Simulation summary

* Si2Te3 [P-31m]: sX-LDA theoretical band gap E$_{g}$ 0.0 eV [experimental value: Si2Te3 (hexagonal, P-31c): band gap = 1.89 eV]
* GaAlAsN [No. 26]: GGA-PBEsol theoretical band gap E$_{g}$ 0.0 eV
* rhombohedral lanthanum aluminate [No. 167], +2.4% uniaxial strain along [1-100], other dimensions held: HSE06 hybrid DFT theoretical band gap E$_{g}$ 5.1 eV [experimental value: unstrained LaAlO3 (perovskite, R-3c): band gap = 5.6 eV]
* Ge$_{7}$C$_{3}$ [No. 44]: r²SCAN+rVV10+SOC theoretical band gap E$_{g}$ 0.0 eV